Calculated properties

1. Pd5AlP [P4/mmm]: PBEsol resistivity at 300 K of a square wire 8 nm wide 41.4 μΩ cm
2. AgIF4 [I4/mcm, No. 140]: r2SCAN+D4 net moment 0.0 μB per atom
3. LaOI [P4/nmm]: r2SCAN energy of formation -3.1 eV per atom
4. Mg5HfAl2B4 [P-6m2, No. 187]: PBEsol density 3.63 g/cm³, states at Fermi level 0.31 per eV per atom